Computed values

Crystal	Space group	System	experiment	Method	Remark	Result
RbCsH2Br3Cl	C2, #5	-	-	RPA@r²SCAN	-	formation energy -1.27 eV per atom
Pt7Sn intermetallic	Fm-3m, #225	neutral vacant platinum site (Va_Pt) (next to 12 Pt), calculated in a cell of 32 atoms	-	WC	-	density of states within about 0.4 eV of the Fermi level 1.035 states/eV per atom
Zr3Pt4 intermetallic	R-3, #148	aluminum atom occupying a platinum lattice site (Al_Pt) (site 1 of 3), site fraction 1/16	-	AM05	doubtful: it includes the strain energy of another functional's geometry	substitution energy 1.26 eV
Y2CuAl7	P4mm	neutral Al-on-Y antisite (next to 16 Al), 30-atom cell, from the pure elements	-	DFT (PBEsol)	-	formation energy 2.85 eV
Pd2Al intermetallic	-	(001)-oriented slab, approximately 15 Å thick	-	DFT (r2SCAN)	-	work function 4.72 eV
YPt2Ni3	P6/mmm	-	-	DFT (PBEsol)	-	density of states within about 0.4 eV of the Fermi level 1.051 states/eV per atom
NdRh2P2	P4/nmm	-	-	DFT (PBEsol)	-	volume 15.9 Å³ per atom
CoCNO2H5Cl2	C2/c, #15	neutral vacant nitrogen site (Va_N), calculated in a cell of 48 atoms	-	rVV10	-	net spin moment of the cell 11 μB; largest spin moment on one atom 2.416 μB
Y3Pd2 intermetallic	P4/mbm, #127	-	-	MEAM (force field)	-	shear modulus (Hill average) 53.31 GPa; Young's modulus (Hill average) 134.8 GPa; elastic constant C11 159.9 GPa; elastic constant C12 59.17 GPa; elastic constant C13 76.34 GPa; elastic constant C33 119.0 GPa
Ga3Al5Ge4O20	P1, #1	-	-	DFT (r2SCAN)	-	mean distance from Al to its 5 nearest neighbours 1.873 Å
La2CeIn2 intermetallic	Immm, #71	-	-	PBEsol+SOC	-	density of states within about 0.4 eV of the Fermi level 2.492 states/eV per atom; largest spin moment on one atom 0.661 μB; largest orbital moment on one atom, in size 0.683 μB
Zr3AlN	Cmcm	(110) surface, 12.8 Å film	-	BEEF-vdW	-	density of states within about 0.2 eV of the Fermi level 0.798 states/eV per atom
Pd7BiAs2	Fmmm	neutral Pd vacancy (10-fold site), 30-atom cell, from the pure elements	-	DFT (PBEsol)	-	formation energy 0.79 eV
CaMg3Zn	P21/m	(010) surface, 8.5 Å film	-	OFR2	doubtful	density of states within about 0.2 eV of the Fermi level 0.491 states/eV per atom
SnTeS4	C2/m, #12	2D sheet, 5-layer slab	-	r²SCAN+D3(BJ)-ATM+SOC	doubtful: the cell may not be fully relaxed	electron affinity 5.13 eV
Mg14NbCu intermetallic	P-6m2, #187	neutral vacant magnesium site (Va_Mg) (next to 2 Cu and 10 Mg), calculated in a cell of 48 atoms	-	hybrid DFT (HSE06)	-	density of states within about 0.4 eV of the Fermi level 0.359 states/eV per atom
Pt2Cu5Zn intermetallic	Pbam, #55	gallium atom occupying a copper lattice site (Ga_Cu) (site 3 of 3), site fraction 1/20	-	DFT (r2SCAN)	doubtful: it includes the strain energy of another functional's geometry	substitution energy -0.78 eV
barium tin oxide (BaSnO3)	C2/c, #15	(001) surface, film thickness 11.0 Å	BaSnO3 (Pm-3m): electron affinity 3.91 eV	hybrid DFT (HSE06)	-	electron affinity 2.15 eV
Sn4SbP2	R-3m, #166	-	-	DFT (r2SCAN)	-	density of states within about 0.4 eV of the Fermi level 0.334 states/eV per atom
alpha-Ti3C2Si	-	palladium atom occupying a silicon lattice site (Pd_Si), site fraction 1/8	-	DFT (PBEsol)	-	substitution energy 0.98 eV
Ba6S5Te	C2/m, #12	bismuth atom occupying a tellurium lattice site (Bi_Te), site fraction 1/4	-	hybrid DFT (HSE06)	-	theoretical widest gap near the Fermi level 0.977 eV; theoretical gap between filled and empty levels 0.962 eV; net spin moment of the cell 1 μB
La2Pd4AuAl3	P-4m2	neutral Au-on-Al antisite (5-fold site), 40-atom cell, from the pure elements	-	MS-B86bl	doubtful: it includes the strain energy of another functional's geometry	formation energy 0.33 eV
CaMg2Cu2 intermetallic	-	(010)-oriented slab, film thickness ~9 Å, plane indexed on the ordered lattice	-	DFT (PBEsol)	doubtful	density of states within about 0.2 eV of the Fermi level 0.545 states/eV per atom
La2Au4Ag3 intermetallic	-	(001)-oriented slab, slab thickness of about 7 Å, indexed in the ordered cell, Au atoms nearest the surface replaced with Zn	-	vdW-DF3-opt1	-	density of states within about 0.2 eV of the Fermi level 0.841 states/eV per atom